Computed values

When tetragonal AuP [I4/mmm] is calculated with r²SCAN, the magnetic moment per atom is 0.0 μB/atom.

We ran r2SCAN+U on pyrophanite (MnTiO3) [R-3] and found that its magnetic moment per atom is 0.0 μB/atom.

When cubic NaReO3 [Fd-3m] is calculated with r²SCAN, the magnetic moment per atom is 0.4 μB/atom.

We ran r²SCAN on orthorhombic EuNiIn2 [Cmcm] and found that its magnetic moment per atom is 1.8 μB/atom.

When hexagonal TaWB2 [P63/mmc] is calculated with r²SCAN, the magnetic moment per atom is 0.0 μB/atom.

We ran r²SCAN on La2CuNiO6 [P21/c] and found that its magnetic moment per atom is 0.1 μB/atom.

When triclinic MoNCl3 [P-1] is calculated with r2SCAN+rVV10, the magnetic moment per atom is 0.0 μB/atom.

We ran r²SCAN on triclinic Mg2I2O9 [P1] and found that its magnetic moment per atom is 0.0 μB/atom.

We ran r2SCAN+rVV10 on trigonal K2GeTeO6 [P-31c] and found that its magnetic moment per atom is 0.0 μB/atom.

When monoclinic Sr2Cu2ThSe5 [C2/m] is calculated with r2SCAN+rVV10, the magnetic moment per atom is 0.0 μB/atom.

We ran r2SCAN+rVV10 on KSi2O4Cl [C2/m] and found that its magnetic moment per atom is 0.0 μB/atom.

When tetragonal CoGaN2 [I-42d] is calculated with r²SCAN, the magnetic moment per atom is 0.0 μB/atom.

When orthorhombic HoOs2B2 [Fddd] is calculated with PBE (remark: 4f moments left out), the magnetic moment per atom is 0.0 μB/atom.

When orthorhombic ErCr2B6 [Immm] is calculated with PBE (remark: 4f moments left out), the magnetic moment per atom is 0.0 μB/atom.

When rhombohedral TmFe2O4 [R-3m] is calculated with r²SCAN (remark: 4f moments left out; the magnetic order is undecided), the magnetic moment per atom is 0.0 μB/atom.

When rhombohedral LiCaF3 [R3c] is calculated with PBE0, the magnetic moment per atom is 0.0 μB/atom.

We ran PBE+U on tetragonal CrSbO4 [I41md] and found that its magnetic moment per atom is 0.0 μB/atom.

When trigonal LiCaGaF6 [P-31c] is calculated with PBE, the magnetic moment per atom is 0.0 μB/atom.

We ran r²SCAN on rhombohedral Ba2LaOsO6 [R-3] and found that its magnetic moment per atom is 0.0 μB/atom.

We ran r²SCAN on B2O3 [P32] and found that its magnetic moment per atom is 0.0 μB/atom.

When cubic Nb3Co3N [Fd-3m] is calculated with PBEsol, the magnetic moment per atom is 0.1 μB/atom.

When orthorhombic Mg5Cu3Al [C222] is calculated with r²SCAN, the magnetic moment per atom is 0.0 μB/atom.

We ran r2SCAN+U on rhombohedral Ni6MnO7 [R-3] and found that its magnetic moment per atom is 0.0 μB/atom.

When orthorhombic CsNaF2 [Cmcm] is calculated with r²SCAN, the magnetic moment per atom is 0.0 μB/atom.

We ran r2SCAN+rVV10 on LiSbO2 [C2/c] and found that its magnetic moment per atom is 0.0 μB/atom.

We ran r²SCAN on tetragonal ScTaPt2Sn2 [I-42d] and found that its magnetic moment per atom is 0.0 μB/atom.

When TiTc2Si [Fm-3m] is calculated with r²SCAN, the magnetic moment per atom is 0.0 μB/atom.

We ran r2SCAN0 on orthorhombic CsBeF3 [Cmc21] and found that its magnetic moment per atom is 0.0 μB/atom.

We ran r²SCAN on trigonal CsNaH2 [P3121] and found that its magnetic moment per atom is 0.0 μB/atom.

When trigonal LaAuI [P-3m1] is calculated with vdW-DF-cx, the magnetic moment per atom is 0.0 μB/atom.

We ran r²SCAN on PbZn2O4 [Fd-3m] and found that its magnetic moment per atom is 0.0 μB/atom.

When hexagonal Be5CN2 [P63mc] is calculated with r²SCAN, the magnetic moment per atom is 0.0 μB/atom.